[MACE-MPA-0 (machine-learned potential)] TaYN2O [Ima2, no. 46]: Θ_D (elastic) = 500.7 K
[MACE-MPA-0 (machine-learned potential)] Al5InP5Sb [Cm, no. 8]: Θ_D (elastic) = 406.9 K